{"formula": "bare Ru(0001)", "case": "surface Ru atom (bonded to H and 9 Ru; level with the adsorbate-free surface's top heavy atom) beside intact adsorbed Mo(NtBu)2(NMe2)2, coverage 0.63 per nm²", "xc": "r²SCAN+rVV10", "remark": "partly dissociated, with a bond stretched by over 18%", "Ru-H bond distance [angstrom]": 2.05, "length of the shortest ruthenium–ruthenium bond [angstrom]": 2.57, "maximum bond distance r_max(Ru–Ru) [angstrom]": 2.75}
{"formula": "clean (110)-oriented RuAl surface", "case": "surface Ru atom (bonded to H, 6 Al and 4 Ru, and to C and Ru of the adsorbate; 0.2 Å above the adsorbate-free surface's top heavy atom) beside intact adsorbed (2,4-dimethylpentadienyl)(ethylcyclopentadienyl)ruthenium, coverage 1.00 per nm²", "xc": "r²SCAN+rVV10", "remark": "partly dissociated, with a bond stretched by over 18%", "Ru-H bond distance [angstrom]": 1.78, "shortest Ru–Al bond length [angstrom]": 2.53, "longest Ru-Al bond distance [angstrom]": 2.69, "length of the shortest ruthenium–ruthenium bond [angstrom]": 2.93, "maximum bond distance r_max(Ru–Ru) [angstrom]": 3.17, "length of the Ru-C bond to the adsorbed species [angstrom]": 2.22}